First-principles data

rhombohedral RbAg₂BiBr₆ (No. 146); r2SCAN+rVV10; in-plane (ab) hole effective mass: 1.5 m_e; hole effective mass along c: 0.89 m_e
monoclinic Cu₂ZnSiSeS₃ (No. 8); r2SCAN; hole eff. mass (b direction): 0.68 m_e; m_h* (7° from c*): 0.95 m_e; m_h at 7° to [100]: 1.7 m_e
orthorhombic Rb₂CuMnS₄ (No. 70); r2SCAN+rVV10; a-axis hole mass m_h,a: 0.37 m_e; hole effective mass along c: 1.5 m_e
triclinic BaSbSe₂F (No. 2); r2SCAN+rVV10; effective mass of holes in a direction inclined at 9° to [11̄0]: 1.9 m_e; effective mass of holes in a direction inclined at 8° to [110]: 2.6 m_e; hole effective mass m_h* normal to the (001) plane: 19 m_e
monoclinic Y₄CuO₇ (No. 12); r2SCAN; hole eff. mass (b direction): 0.32 m_e; hole effective mass at 21° from the c axis: 46 m_e
Sr(ClO4)2·4H2O (P-1); r2SCAN+rVV10; effective hole mass along a direction 5 degrees from the crystallographic b axis: 12 m_e; hole effective mass m_h* at 16° from the (100) normal: 34 m_e; m_h* (14° from c*): 45 m_e
monoclinic TlSbH₂F₈ (No. 12); r2SCAN+rVV10; hole effective mass at 3° from the c axis: 2.4 m_e; hole eff. mass (b direction): 2.7 m_e; hole effective mass m_h* at 3° from the (100) normal: 14 m_e
triclinic C₂H₄N₈O₆ (No. 2); r2SCAN+rVV10; effective mass of holes in a direction inclined at 2° to [110]: 4.9 m_e; effective mass of holes in a direction inclined at 13° to [011]: 26 m_e
SrPd2F6 (C2/m); r2SCAN+rVV10; hole eff. mass (b direction): 3.6 m_e; hole effective mass along c: 10 m_e
monoclinic TlAg₂RhF₈ (No. 10); r2SCAN; effective mass of holes in the [101] direction: 1.6 m_e; hole eff. mass (b direction): 3.1 m_e
tetragonal HgCd(SeCN)₄ (No. 82); r2SCAN; in-plane (ab) hole effective mass: 9.4 m_e; hole effective mass along c: 4.8 m_e
perovskite LaZrO₂N; r2SCAN; hole eff. mass (b direction): 0.32 m_e; a-axis hole mass m_h,a: 10 m_e; hole effective mass along c: 16 m_e
triclinic C₃₂H₂₈N₆NiO₄ (No. 2); r2SCAN+rVV10; hole effective mass m_h* at 17° from the (100) normal: 33 m_e
monoclinic Ca₃S₂Cl₂ (No. 12); r2SCAN+rVV10; hole eff. mass (b direction): 1.3 m_e; a-axis hole mass m_h,a: 1.4 m_e
trigonal KNaCmF₆ (No. 147); r2SCAN; in-plane (ab) hole effective mass: 10 m_e
monoclinic selenium monosulfide (SeS) (No. 5); r2SCAN+rVV10; hole effective mass m_h* at 8° from the (100) normal: 0.50 m_e; hole effective mass at 8° from the c axis: 2.2 m_e; hole eff. mass (b direction): 2.3 m_e